Computed values

## α-cristobalite SiO2(101) surface with 4.9 single silanol groups per nm², band of the symmetric Mo-Cl stretch of Cl bonded to Mo (one mode per cell) at the reacting site before the step O-MoCl4* + NH3 → O-MoCl3(NH2)* + HCl (earlier: MoCl5 binds at O-H and loses Cl as HCl), 1.6 nm² cell
r²SCAN+rVV10 results
remark: not checked against measurements
infrared intensity (per cell, field normal to the surface): 20 km/mol

## bare Si(001)-2×1, band of the Si-Si stretch of SiH3 bonded to Si (one mode per cell) at the reacting site after the step Si2H6(g) → Si2H5* + H* (at neighbouring atoms of two dimers in one row (bare Si and bare Ge)), 2.4 nm² cell
DFT-PBEsol results
remark: not checked against measurements; the product may have lower forms
infrared intensity (per cell, field normal to the surface): 1.7 km/mol